Computed values

DFT (PBEsol) run on AsAuS₄ (No. 2), neutral Au monovacancy (site 1 of 2), 36-atom supercell finished: total magnetic moment per cell = 1 μB, highest spin magnetic moment among all atomic sites = 0.350 μB
DFT (LDA) run on Cd₂S₇Zn₅ (No. 160), neutral Cd monovacancy (site 1 of 2), 42-atom supercell (remark: doubtful: the moment doesn't fit the electron count, so bands are partly filled on this k-mesh) finished: total magnetic moment per cell = 0.744 μB, highest spin magnetic moment among all atomic sites = 0.148 μB
DFT (PBEsol) run on La3MoO6 (R-3), neutral La vacancy, 40-atom cell (remark: not the ground state) finished: total magnetic moment per cell = 9 μB, highest spin magnetic moment among all atomic sites = 1.452 μB
GAM run on As₄In₆PSb (No. 156), neutral In monovacancy (site 2 of 6), 36-atom supercell (remark: doubtful: the moment doesn't fit the electron count, so bands are partly filled on this k-mesh) finished: total magnetic moment per cell = 1.668 μB, highest spin magnetic moment among all atomic sites = 0.231 μB
DFT (LDA) run on ordered GaTe₀.₅S₀.₅, Sn on the Ga site (next to 1 Ga and 3 Te) in a sheet, 1/18 substitution (remark: doubtful) finished: total magnetic moment per cell = 0.393 μB, highest spin magnetic moment among all atomic sites = 0.066 μB
TM run on In₄O₁₂Sn₃ (No. 1), Mg on the In site (site 3 of 4), 1/8 substitution finished: total magnetic moment per cell = 1 μB, highest spin magnetic moment among all atomic sites = 0.374 μB
DFT (r2SCAN) run on strontium disulfide (SrS₂) (No. 15), N on the S site, 1/16 substitution finished: total magnetic moment per cell = 1 μB, highest spin magnetic moment among all atomic sites = 0.475 μB
r²SCAN+D3(BJ) run on ordered In₀.₂₅Ga₀.₇₅S (No. 160), Sn on the Ga site (site 1 of 3), 1/12 substitution (remark: doubtful: the moment doesn't fit the electron count, so bands are partly filled on this k-mesh) finished: total magnetic moment per cell = 0.704 μB, highest spin magnetic moment among all atomic sites = 0.100 μB
DFT (r2SCAN) run on O₃RuTi (No. 11), Pt on the Ti site, 1/8 substitution finished: total magnetic moment per cell = 2 μB, highest spin magnetic moment among all atomic sites = 0.835 μB
DFT (r2SCAN) run on Cr₃GaMn₂S₈ (No. 166), neutral Cr-on-S antisite defect (next to 2 Cr, 1 Ga and 1 Mn), 28-atom supercell finished: total magnetic moment per cell = 1.998 μB, highest spin magnetic moment among all atomic sites = 4.236 μB
BEEF-vdW run on Cd₃Mg₂S₂Se₃ (No. 8), Cu on the Mg site (next to 1 S and 3 Se), 1/6 substitution (remark: doubtful: the moment doesn't fit the electron count, so bands are partly filled on this k-mesh) finished: total magnetic moment per cell = 0.666 μB, highest spin magnetic moment among all atomic sites = 0.224 μB
rVV10 run on AsCuSe₂ (No. 62), Mn on the Cu site, 6.25% Mn-doped (remark: doubtful: the moment doesn't fit the electron count, so bands are partly filled on this k-mesh) finished: total magnetic moment per cell = 4.853 μB, highest spin magnetic moment among all atomic sites = 4.040 μB
LC-ωPBE run on As₄Ga₃In₄P₃ (No. 8), Ti on the In site (next to 3 As and 1 P), 1/12 substitution finished: total magnetic moment per cell = 1 μB
mBEEF run on AlCaGaS₄ (No. 15), Sn on the Ga site, 1/6 substitution finished: total magnetic moment per cell = 0.999 μB, highest spin magnetic moment among all atomic sites = 0.254 μB
DFT (PBEsol) run on ordered Ga₀.₈Al₀.₂Sb (No. 8), neutral Ga monovacancy (site 3 of 4), 30-atom supercell finished: total magnetic moment per cell = 1 μB, highest spin magnetic moment among all atomic sites = 0.096 μB
DFT (r2SCAN) run on BBaF₃O (No. 14), Si on the B site, 1/8 substitution (remark: doubtful: the cell isn't fully relaxed) finished: total magnetic moment per cell = 1 μB, highest spin magnetic moment among all atomic sites = 0.119 μB
DFT (r2SCAN) run on cubic potassium tantalum oxide, P on the O site, 1/24 substitution finished: total magnetic moment per cell = 1 μB, highest spin magnetic moment among all atomic sites = 0.485 μB
hybrid DFT (HSE06) run on CaFe₄O₁₂Sr₃ (No. 38), neutral Sr monovacancy (site 1 of 3), 40-atom supercell (remark: doubtful) finished: total magnetic moment per cell = 30.02 μB
DFT (PBEsol) run on O₆Ta₂V (No. 12), neutral vanadium monovacancy, 36-atom supercell (remark: doubtful: the cell isn't fully relaxed) finished: total magnetic moment per cell = 7 μB, highest spin magnetic moment among all atomic sites = 1.797 μB
PBEsol+SOC run on trirutile nickel tantalate, Ga on the Ni site, 1/4 substitution finished: total magnetic moment per cell = 4.995 μB, highest spin magnetic moment among all atomic sites = 1.374 μB, largest absolute orbital contribution to an atom's magnetic moment = 0.127 μB
SCAN+rVV10 run on zinc-blende mercuric selenide, Ni on the Hg site, 1/16 substitution finished: total magnetic moment per cell = 2.074 μB, highest spin magnetic moment among all atomic sites = 1.223 μB
DFT (r2SCAN) run on Al₃GaIn₂N₆ (No. 6), neutral N interstitial, 24-atom supercell finished: total magnetic moment per cell = 1 μB, highest spin magnetic moment among all atomic sites = 0.414 μB
DFT (r2SCAN) run on AgCa₂O₆Ru (No. 146), neutral Ru monovacancy, 40-atom supercell finished: total magnetic moment per cell = 2 μB, highest spin magnetic moment among all atomic sites = 0.470 μB
DFT (PBEsol) run on MgInBr3 (Pnma), Te substituting for Br (1-fold site), 4.17% Te (remark: doubtful: the moment doesn't fit the electron count, so bands are partly filled on this k-mesh) finished: total magnetic moment per cell = 0.668 μB, highest spin magnetic moment among all atomic sites = 0.159 μB